## SiH3Cl(ads) → SiH2Cl(ads) + H(ads) on Mo3Si(110) (Si termination, Si precoverage 8.9 nm⁻²), surface cell area 1.35 nm²
r2SCAN+rVV10//rev-vdW-DF2 results
remark: the same calculation in rev-vdW-DF2 missed its lab check on clean surfaces' barriers; it binds differently on the clean surface
ΔE_a,app (covered − clean), with gas-phase reference states: 1.48 eV

## conversion of adsorbed CH3OH to adsorbed CH3O plus adsorbed hydrogen on Ru(0001) covered beforehand by 1.3 COD per nm², 1.59 nm² cell, cod: 1,5-cyclooctadiene
r2SCAN+rVV10//rev-vdW-DF2 results
remark: the same calculation in rev-vdW-DF2 missed its lab check on clean surfaces' barriers; the clean surface's cell may differ in width
ΔE_a,app (covered − clean), with gas-phase reference states: -0.01 eV

## reaction Ru(chd)(CO)3* → Ru(CO)3* + chd* on Al-terminated RuAl(100) precovered with 14.9 Al per nm², 1.61 nm² cell, chd: 1,3-cyclohexadiene
rev-vdW-DF2 results
remark: this method missed its lab check on clean surfaces' barriers; the layer is metastable; the clean surface's value is doubtful; DFT didn't follow the whole path; it binds differently on the clean surface
ΔE_a,app (covered − clean), with gas-phase reference states: -0.24 eV

## the reaction Ni(CH2CHCH2)2* → Ni(CH2CHCH2)* + CH2CHCH2* on Ni-terminated δ-Ni2Si(100) (axes b < a < c) precovered with 7.6 H per nm², 1.05 nm² cell
optB88-vdW//rev-vdW-DF2 results
remark: the same calculation in rev-vdW-DF2 missed its lab check on clean surfaces' barriers; it binds differently on the clean surface
ΔE_a,app (covered − clean), with gas-phase reference states: 0.19 eV

## H2(ads) → 2 H(ads) on Al-terminated Al3Ta(110), I precoverage 6.5 nm⁻², surface cell area 1.4 nm²
r2SCAN+rVV10//rev-vdW-DF2 results
remark: the same calculation in rev-vdW-DF2 missed its lab check on clean surfaces' barriers; the layer has a lower arrangement that the search missed; the layer rearranges into a higher form than its reference, and a lower one may exist; the saddle is mainly another motion than the bond's breaking; it binds differently on the clean surface
ΔE_a,app (covered − clean), with gas-phase reference states: -0.13 eV

## SiH4(ads) → SiH3(ads) + H(ads) over EtCp-precovered (1.9 per nm²) Ni/Si-terminated NiSi(111), surface cell area 1.54 nm²
optB88-vdW//rev-vdW-DF2 results
remark: the same calculation in rev-vdW-DF2 missed its lab check on clean surfaces' barriers; the saddle has no imaginary mode on a rigid slab; the clean surface's cell may differ in width; the clean surface's value is doubtful; it binds differently on the clean surface
ΔE_a,app (covered − clean), with gas-phase reference states: -0.03 eV

## reaction CoCp(CO)2* → Co(cyclo[CCHCHCHCH])(CO)2* + H* on Si-terminated CoSi2(111) precovered with 5.4 CH3 per nm², surface cell area 1.49 nm²
rev-vdW-DF2 results
remark: this method missed its lab check on clean surfaces' barriers; the surface itself rearranges; it binds differently on the clean surface
ΔE_a,app (covered − clean), with gas-phase reference states: 0.28 eV

## the reaction Si3H8* → SiH3SiH2SiH2* + H* on Si-terminated tetragonal WSi2(112) precovered with 14.5 F per nm², 1.24 nm² cell
RPBE//rev-vdW-DF2 results
remark: the layer has a lower arrangement that the search missed; the surface itself rearranges; counts from the reactant's rearranged layer; the top may be too high, as its layer is in a higher form than the reactant's; may include a further rebuilding of the surface; it binds differently on the clean surface
ΔE_a,app (covered − clean), with gas-phase reference states: 1.92 eV

## reaction Cu(hfac)2* → Cu(hfac)* + hfac* on Al-terminated θ-CuAl2(001) precovered with 21.9 Cu per nm², 1.83 nm² cell, hfac: hexafluoroacetylacetonate
optB88-vdW//rev-vdW-DF2 results
remark: the same calculation in rev-vdW-DF2 missed its lab check on clean surfaces' barriers; the surface itself rearranges; counts from the reactant's rearranged layer; the layer is metastable; only an estimate, as no saddle converged; it binds differently on the clean surface
ΔE_a,app (covered − clean), with gas-phase reference states: 3.34 eV

## the reaction HCOOH* → CHOH* + O* on Mo(321) precovered with 1.2 C6H6 per nm², 1.67 nm² cell
optB88-vdW//rev-vdW-DF2 results
remark: the same calculation in rev-vdW-DF2 missed its lab check on clean surfaces' barriers; the clean surface's cell may differ in width
ΔE_a,app (covered − clean), with gas-phase reference states: 0.02 eV

## the reaction CH3CH2I* → CH3CHI* + H* on Ir(111) precovered with 2.5 Me-amd per nm², 1.61 nm² cell, Me-amd: N,N'-dimethylacetamidinate
optB88-vdW//rev-vdW-DF2 results
remark: the same calculation in rev-vdW-DF2 missed its lab check on clean surfaces' barriers; the clean surface's cell may differ in width
ΔE_a,app (covered − clean), with gas-phase reference states: 0.61 eV

## Si2Cl6(ad) → 2 SiCl3(ad) on Si-terminated NbSi2(10-12), precovered with 3.9 Si per nm², surface cell area 1.53 nm²
r2SCAN+rVV10//rev-vdW-DF2 results
remark: the same calculation in rev-vdW-DF2 missed its lab check on clean surfaces' barriers; the search may have missed a lower arrangement of the layer; the clean surface's value is doubtful; DFT didn't follow the whole path; it binds differently on the clean surface
ΔE_a,app (covered − clean), with gas-phase reference states: 0.09 eV